DFT results

## antipolar o-Hf0.5Zr0.5O2 (100) film (Pbca, freestanding, 6 cation layers thick), indices based on a 10.0 × 5.2 × 5.1 Å unit cell, layered Hf/Zr ordering, 1 adsorbed HF per face, 27 Å² surface cell
r2SCAN on r2SCAN+rVV10 geometries results
remark: not checked against measurements; the bare film is only metastable
E_ads per HF on the clean slab (negative if exothermic): -2.390 eV